First-principles data

ZnIrF6 (space group R-3), Fe substituting for Ir, 1 in 4 by PBEsol => near-Fermi-level density of states (DOS, window half-width ≈ 0.4 eV) 0.474 states/eV per atom, electron spin polarization in an energy window around EF -57.98 %, M_tot per cell 8.989 μ_B, largest single-site spin moment (m_max) 4.046 μ_B
orthorhombic TaMoCo4Pt2 (space group Amm2), neutral molybdenum antisite on the tantalum site, 32-atom cell by r2SCAN+rVV10 => near-Fermi-level density of states (DOS, window half-width ≈ 0.4 eV) 0.587 states/eV per atom, electron spin polarization in an energy window around EF 14.00 %, M_tot per cell 15.87 μ_B, largest single-site spin moment (m_max) 1.311 μ_B
Ga3PSb2 (space group P3m1), Ge substituting for Ga (next to 1 P and 3 Sb), 16.7% Ge by r2SCAN => near-Fermi-level density of states (DOS, window half-width ≈ 0.4 eV) 0.221 states/eV per atom
orthorhombic MgZnRhO4 (space group Imma) by PBEsol => near-Fermi-level density of states (DOS, window half-width ≈ 0.4 eV) 0.556 states/eV per atom, electron spin polarization in an energy window around EF -22.75 %, largest single-site spin moment (m_max) 0.361 μ_B
trigonal Sn4S3SeTe4 (space group P3m1), tin-site vanadium (site 1 of 4), 1 in 12 by r2SCAN+D3(BJ) => near-Fermi-level density of states (DOS, window half-width ≈ 0.4 eV) 0.307 states/eV per atom
tetragonal Pt2CuAl3 (space group P-4m2), aluminum-site cadmium (next to 4 Pt), 1 in 12 by PBEsol => near-Fermi-level density of states (DOS, window half-width ≈ 0.4 eV) 0.387 states/eV per atom
cubic Ti3Sn (space group Pm-3m), titanium-site platinum, 1 in 24 by r2SCAN => near-Fermi-level density of states (DOS, window half-width ≈ 0.4 eV) 1.347 states/eV per atom
tetragonal La2BiTe (space group I41/amd) by PBEsol => near-Fermi-level density of states (DOS, window half-width ≈ 0.4 eV) 0.508 states/eV per atom
monoclinic IrNiCu4Ag (space group Cm) by vdW-DF-C09 => near-Fermi-level density of states (DOS, window half-width ≈ 0.4 eV) 0.708 states/eV per atom
tetragonal CoPdNi5 (space group I4mm), neutral palladium antisite on the nickel site (site 5 of 5), 35-atom cell by PBEsol => near-Fermi-level density of states (DOS, window half-width ≈ 0.4 eV) 1.392 states/eV per atom, electron spin polarization in an energy window around EF -61.75 %, M_tot per cell 25.25 μ_B, largest single-site spin moment (m_max) 1.727 μ_B
CaNi4O8 (space group R-3m) by r2SCAN => near-Fermi-level density of states (DOS, window half-width ≈ 0.4 eV) 0.292 states/eV per atom, electron spin polarization in an energy window around EF 13.12 %, largest single-site spin moment (m_max) 1.686 μ_B
tetragonal MgRhZn (space group I4mm), magnesium-site silver, 1 in 9 by r2SCAN => near-Fermi-level density of states (DOS, window half-width ≈ 0.4 eV) 0.282 states/eV per atom